{"compound": "Ag₃Mg₄Ge", "space_group": "R3̄m", "system": "V_Ag (q = 0) (14-fold site), 32-atom cell, from the pure elements", "method": "OFR2", "remark": "doubtful: it includes the strain energy of another functional's geometry", "E_form [eV]": 0.39}
{"compound": "NbPt7", "space_group": "C2/m", "system": "neutral H interstitial, 32-atom cell, Pt-rich", "method": "PBEsol", "E_form [eV]": 0.40}
{"compound": "Pt₅YAs", "space_group": "P4/mmm", "system": "V_Pt (q = 0) (10-fold site), 28-atom cell, from the pure elements", "method": "rev-vdW-DF2", "remark": "doubtful: it includes the strain energy of another functional's geometry", "E_form [eV]": 1.13}
{"compound": "TiMoSeTe3", "space_group": "P3m1", "system": "neutral Te vacancy (site 2 of 6), 36-atom cell, from the pure elements", "method": "TM", "remark": "doubtful: it includes the strain energy of another functional's geometry", "E_form [eV]": 0.40}
{"compound": "In₂Mg₄N", "space_group": "I4₁/amd", "system": "V_Mg (q = 0) (11-fold site), 28-atom cell, from the pure elements", "method": "SevenNet-l3i5 (machine-learned potential)", "E_form [eV]": 0.95}
{"compound": "Ni₉RhFe₂", "space_group": "P4/mmm", "system": "V_Rh (q = 0), 48-atom cell, from the pure elements", "method": "PBEsol", "E_form [eV]": 1.20}
{"compound": "Al₄PdPt₃Ca₂", "space_group": "P4̄m2", "system": "V_Pt (q = 0) (4-fold site), 40-atom cell, from the pure elements", "method": "PBEsol", "E_form [eV]": 2.14}
{"compound": "SnGaCuSe₄", "space_group": "I4̄", "system": "V_Se (q = 0), 35-atom cell, from the pure elements", "method": "vdW-DF3-opt1", "remark": "doubtful: it includes the strain energy of another functional's geometry", "E_form [eV]": 1.66}
{"compound": "HfGaCr₃Se₈", "space_group": "R3m", "system": "Hᵢ (q = 0), 26-atom cell, from the pure elements", "method": "TM", "remark": "doubtful: it includes the strain energy of another functional's geometry", "E_form [eV]": 0.83}
{"compound": "RuIrO4", "space_group": "Cmmm", "system": "neutral O vacancy (next to 2 Ir and 1 Ru), 24-atom cell, from the pure elements", "method": "optB88-vdW", "remark": "doubtful: it includes the strain energy of another functional's geometry", "E_form [eV]": 3.82}
{"compound": "AlZnLa", "space_group": "C2/m", "system": "V_Al (q = 0), 24-atom cell, from the pure elements", "method": "TM", "remark": "doubtful: it includes the strain energy of another functional's geometry", "E_form [eV]": 1.99}
{"compound": "Al2PAs", "space_group": "Pca21", "system": "neutral Al vacancy (next to 3 As and 1 P), 32-atom cell, from the pure elements", "method": "LDA", "remark": "doubtful: it includes the strain energy of another functional's geometry", "E_form [eV]": 3.33}